{"formula": "Sn₂SiGe₃(010) slab", "sg": "#8", "case": "hydrogen-terminated film, 6.3 Å thick", "xc": "GGA-PBEsol", "electron affinity [eV]": 3.5}
{"formula": "diamond cubic Si", "sg": "Fd-3m", "case": "(110) surface, 7.7 Å film, hydrogen-capped", "xc": "HSE", "electron affinity [eV]": 3.3}
{"formula": "scandium aluminate perovskite(001) slab", "case": "slab thickness = 5.0 Å", "xc": "GGA-PBE", "electron affinity [eV]": 2.8}
{"formula": "HInO2", "sg": "Pmn21", "case": "(100) surface, 16.7 Å film", "xc": "GGA-PBE", "electron affinity [eV]": 4.9}
{"formula": "Al₄InGaSe₆", "case": "two-dimensional (2D) nanosheet", "xc": "GGA-PBEsol", "remark": "doubtful", "electron affinity [eV]": 3.9}
{"formula": "Pb2SSe", "sg": "R-3m", "case": "(11-20) surface, 8.6 Å film", "xc": "GGA-PBE", "electron affinity [eV]": 3.4}
{"formula": "Al₄P₃As(010) slab", "sg": "#8", "case": "slab thickness = 3.9 Å", "xc": "GGA-PBEsol", "electron affinity [eV]": 3.8}
{"formula": "B₆N₃AsP₂(101̄0) slab", "sg": "#157", "case": "slab thickness = 8.7 Å", "xc": "LDA", "electron affinity [eV]": 4.2}